We ran GAM on KIrTe2 [P-3m1] and found that its shear modulus (VRH average) is 23.87 GPa, its Hill-averaged Young's modulus is 59.92 GPa, its elastic stiffness constant C11 is 95.19 GPa, its elastic stiffness constant C12 is 29.80 GPa and its elastic stiffness constant C13 is 21.29 GPa.
We ran HSE on PbHgSTe [I-4m2] and found that its volume per atom is 27.7 Å³/atom.
We ran HSEsol on Sr4SbPBr2 [No. 11] and found that its calculated energy gap is 1.47 eV.
We ran MGGAC on Zn3Be2Se2Te3 [No. 160] and found that its average electron effective mass is 0.25 m₀.
When Zn2PbSe2Te [No. 156] is calculated with r2SCAN0, the calculated smallest direct gap is 2.246 eV.
When PtSnO4 [No. 65] ((100) in-plane biaxial strain of +0.75%) is calculated with GGA-PBEsol, the volume per atom is 11.6 Å³/atom.
We ran GGA-PBEsol on Pd2SiGe2 [No. 160] and found that its volume per atom is 20.3 Å³/atom.
We ran GGA-PBEsol on MgTaCo6 [P4/mmm] and found that its bulk modulus K is 202 GPa.